{"formula": "cubic SrF2", "sg": "Fm-3m, No. 225", "case": "Pnma starting geometry", "xc": "r2SCAN", "remark": "doubtful: a label or description may not fit the structure that was computed", "energy relative to the fluorite phase [meV atom⁻¹]": 0.000}
{"formula": "ordered Hf0.75Ti0.25P", "sg": "P3m1, No. 156", "xc": "PBEsol+DMFT", "largest persistent d-electron local moment in the paramagnet [μB]": 0.098, "largest instantaneous d-shell magnetic moment [μB]": 1.604, "mass enhancement m*/m": 1.063}
{"formula": "Sr3Ag2Mg2P4", "sg": "P-3m1", "xc": "PBEsol", "volume [Å³/atom]": 22.7}
{"formula": "ordered Ga0.5Al0.5N", "sg": "R3m, No. 160", "case": "+2% biaxial strain parallel to (10-10)", "xc": "PET-OMat-S (machine-learned potential)", "energy difference ΔE with respect to the unstrained lattice [meV atom⁻¹]": 10.45, "average in-plane stress (tensile positive) [GPa]": 7.305}
{"formula": "RhSn2", "sg": "I4/mcm, No. 140", "case": "+3% biaxial strain parallel to (110)", "xc": "r2SCAN", "lattice strain perpendicular to the (110) planes [%]": -2.327}
{"formula": "Ti3PtZn2", "sg": "P4mm", "xc": "r2SCAN", "lowest optical-branch frequency at the BZ center (negative for an imaginary mode) [cm⁻¹]": 102.5}
{"formula": "MgLiTe2", "sg": "Amm2", "xc": "HSE06", "electronic DOS in a window of about ±0.2 eV centered on the Fermi energy [states/eV per atom]": 0.381, "average electron speed at the Fermi level [10⁵ m/s]": 7.212}
{"formula": "Sr2CaInO", "sg": "P4/mmm, No. 123", "xc": "HSE12s", "calculated E_gap [eV]": 0.00}
{"formula": "K2MgGeO4", "sg": "I-4, No. 82", "xc": "BEEF-vdW", "volume [Å³/atom]": 16.3}
{"formula": "ordered NaIn0.5Ga0.5Se2", "sg": "I-42m, No. 121", "xc": "r2SCAN", "average electron effective mass [m0]": 0.19}
{"formula": "ScNaTe2", "sg": "R3m", "xc": "PBEsol", "heat of formation [eV per atom]": -1.10}
{"formula": "gamma-InSe", "sg": "R3m, No. 160", "case": "+1.5% shear deformation between [1-100] and [0001]", "xc": "PBEsol+D3", "lowest optical-branch frequency at the BZ center (negative for an imaginary mode) [cm⁻¹]": 39.34}